First-principles data

Mo2WSe3Te3, neutral Se-on-Te antisite (next to 2 Mo and 1 W) in a sheet, 27-site supercell; HSE06 (remark: doubtful); electron affinity 3.52 eV
cotunnite-type MnF2 (Pnma), (010) surface, 10.5 Å film; PBEsol (remark: not the ground state); electron affinity 3.91 eV
ordered GaTe0.5Se0.5 (C2/m), 2D sheet, 3L; r2SCAN+rVV10; electron affinity 4.07 eV
CuBa2LiP2 (11-20) surface (P-6m2), slab thickness = 8.6 Å; HISS; electron affinity 1.74 eV
SrSeO4 (0 0 1) surface (I4_1/a), slab thickness = 12.1 Å; HLE17; electron affinity 4.61 eV
PtBaTeO6 (11-20) surface (P312), slab thickness = 7.9 Å; PBEsol (remark: doubtful: the cells may differ in a second way, such as a distortion that only some of them made, so their differences needn't come from the stated change); electron affinity 5.10 eV
ordered Cd0.75Zn0.25S0.25Te0.75 (11-20) surface (R3m), slab thickness = 6.6 Å; PBEsol; electron affinity 3.83 eV
Zn6Se5Te (10-10) surface (P31m), slab thickness = 6.0 Å; LDA; electron affinity 3.95 eV
ordered Sr0.5Ca0.5O2 (0 1 0) surface (C2/m), slab thickness = 7.1 Å; r2SCAN+D4; electron affinity 1.24 eV
RbBi2Br7 (P-1), (010) surface, 9.1 Å film; vdW-DF3-opt1; electron affinity 4.12 eV
SrSiV2O8 (10-10) surface (P-3), slab thickness = 4.6 Å; BEEF-vdW; electron affinity 5.50 eV
TiHf2SiC4 (11-20) surface (P3m1), slab thickness = 6.8 Å; r²SCAN; electron affinity 2.68 eV
WSTe (Imm2), 2D sheet, 1-layer; TASK; electron affinity 3.45 eV
ordered Hg0.25Zn0.75S0.25Te0.75 (0 1 0) surface (Amm2), slab thickness = 21.2 Å; r²SCAN; electron affinity 4.90 eV
BiAsS3 (0 0 1) surface (Pnma), slab thickness = 13.0 Å; PBEsol; electron affinity 4.48 eV
SnPS3, Tl dopant on a Sn site in a sheet, dopant: Tl, 25%; vdW-DF (remark: doubtful); electron affinity 5.57 eV